Simulation summary

Compound & Symmetry & Functional & Remark & Result \\
\hline
hexagonal ZrNbSiC & P6$_{3}$mc, no. 186 & DFT-PBEsol & - & density of electronic states g(E) within roughly 0.2 eV on either side of the Fermi level 0.516 states/eV per atom \\
Na2InBiI6 & No. 146 & DFT (r2SCAN) & without LO-TO splitting & ω$_{max}$(Γ) 136 cm^-1 \\
tetragonal Zn$_{2}$SnGeAs$_{4}$ & I-4, no. 82 & DFT-PBEsol & - & average volume per atom 23.7 Å^3/atom \\
orthorhombic manganese aluminum germanide (MnAlGe) & Pnma, no. 62 & DFT (r2SCAN) & without LO-TO splitting & ω$_{max}$(Γ) 452 cm^-1 \\